When Cs2CrClBr5 [I4mm] (biaxial ε_∥ = -2.4%, (001) plane) is calculated with PET-OMat-S (machine-learned potential), the E_strained − E_unstrained is 1.454 meV per atom and the average in-plane stress (tensile positive) is -0.290 GPa.
When bcc niobium (uniaxial strain ε = -3% along [001]) is calculated with SevenNet-l3i5 (machine-learned potential), the E_strained − E_unstrained is 5.839 meV per atom and the uniaxial stress (tension positive) is -3.348 GPa.
When Al3B3N3SbP2 [P31m] (+0.75% biaxial strain in the (0001) plane) is calculated with PET-OMat-S (machine-learned potential), the E_strained − E_unstrained is 1.463 meV per atom and the average in-plane stress (tensile positive) is 2.526 GPa.
We ran r²SCAN+D3(BJ) on ε-indium monoselenide (uniaxial strain ε = +3.6% along [11-20]) and found that its E_strained − E_unstrained is 6.537 meV per atom and its uniaxial stress (tension positive) is 1.939 GPa.
When Cu3SbSe4 [I-42m] (-0.75% biaxial strain in the (110) plane) is calculated with PET-OMAD-S (machine-learned potential), the E_strained − E_unstrained is 0.678 meV per atom and the average in-plane stress (tensile positive) is -0.660 GPa.
When Fe8Ag [I4/mmm] (biaxial ε_∥ = -1.2%, (001) plane) is calculated with EAM (force field), the E_strained − E_unstrained is 2.146 meV per atom and the average in-plane stress (tensile positive) is -2.303 GPa.
We ran PBEsol on Cu2HgSiSeS2Te [Cm] (uniaxial strain ε = +1% along [001]) and found that its E_strained − E_unstrained is 0.430 meV per atom and its uniaxial stress (tension positive) is 0.632 GPa.
We ran r2SCAN on Sr3SnTe4 [Pmm2] (+2% uniaxial strain along [001]) and found that its E_strained − E_unstrained is 1.922 meV per atom and its uniaxial stress (tension positive) is 0.848 GPa.
When Sn3Ge12Pb [P3m1] (-1% uniaxial strain along [11-20]) is calculated with PET-OMat-S (machine-learned potential), the E_strained − E_unstrained is 0.711 meV per atom and the uniaxial stress (tension positive) is -0.787 GPa.
When Cs2YScSe4 [P-3m1] (biaxial ε_∥ = +3.6%, (11-20) plane) is calculated with BEEF-vdW, the E_strained − E_unstrained is 17.32 meV per atom and the average in-plane stress (tensile positive) is 2.340 GPa.
When In4Al2P3Sb2As [R3] (biaxial ε_∥ = -0.75%, (10-10) plane) is calculated with PET-OMat-S+D3(BJ) (machine-learned potential), the E_strained − E_unstrained is 0.962 meV per atom and the average in-plane stress (tensile positive) is -0.770 GPa.
We ran r²SCAN+rVV10 on rhombohedral graphite (carbon) [R-3m] (under uniaxial strain of +2% in the [0001] direction, other dimensions fixed) and found that its E_strained − E_unstrained is 0.309 meV per atom and its uniaxial stress (tension positive) is 0.755 GPa.
When PuPt2Si2 [P4/nmm] (biaxial ε_∥ = +1%, (001) plane) is calculated with PET-OMat-S (machine-learned potential) (remark: not the ground state), the E_strained − E_unstrained is 1.534 meV per atom and the average in-plane stress (tensile positive) is 1.364 GPa.
We ran r2SCAN on In5Ga3As5Sb3 [R3m] (biaxial ε_∥ = -2.4%, (0001) plane) and found that its E_strained − E_unstrained is 11.40 meV per atom and its average in-plane stress (tensile positive) is -2.789 GPa.
We ran r2SCAN on MnAlB [C2/m] (biaxial ε_∥ = +3.6%, (001) plane) and found that its E_strained − E_unstrained is 28.33 meV per atom and its average in-plane stress (tensile positive) is 11.48 GPa.
When Nb5Se4 [I4/m] (biaxial ε_∥ = +2%, (110) plane) is calculated with MACE-MPA-0 (machine-learned potential), the E_strained − E_unstrained is 8.886 meV per atom and the average in-plane stress (tensile positive) is 3.639 GPa.